{"formula": "a regular In-O bond near the interface of amorphous Al2O3 on amorphous InGaZnO4", "case": "2.0 Å into the amorphous InGaZnO4 from interface 1, total charge 0, reaction: among the atoms of In-O + HF, a step that breaks In-O, In-O, In-O, In-O, Zn-O, O-Al and O-H and forms In-O, In-O, In-F, In-O, O-Al, O-Al and O-H", "xc": "RPBE", "remark": "one path at one site in one model; a more direct path may be much lower; not checked against measurements", "ETS − E(site⁰) − E(HF, gas) [eV]": 0.59}
{"formula": "regular network Hf-O bond near the interface of a-InGa3Zn2O8 with an a-HfO2 overlayer", "case": "3.0 Å into the amorphous HfO2 from interface 1, total charge 0, reaction: among the atoms of Hf-O + HF, a step that breaks O-Hf, O-H, O-Hf, O-Hf, Hf-O, Hf-O and Hf-F and forms Zn-O, O-Hf, O-Hf, O-Hf, O-Hf, O-Hf, O-H, Hf-F, Hf-O, Hf-F and Hf-O", "xc": "RPBE", "remark": "one path at one site in one model; a more direct path may be much lower; may include a change elsewhere in the stack; more than one step, with one saddle converged; not checked against measurements", "ETS − E(site⁰) − E(HF, gas) [eV]": 1.42}